DFT results

- diamond cubic Si [Fd-3m], Mn on Si's site, charge 0, spin 3/2, about C3v symmetry, nucleus: Si with 4 Si at 2.36 to 2.37 Å, 5.94 Å from the atom with the most spin, mean of 6 alike: r²SCAN on HSE06 geometries (remark: may be spin-contaminated; the isotropic part lacks core polarization) isotropic ²⁹Si hyperfine parameter A_iso 3.17 MHz, axial component b of the ²⁹Si hyperfine tensor (A∥ = a + 2b) 0.85 MHz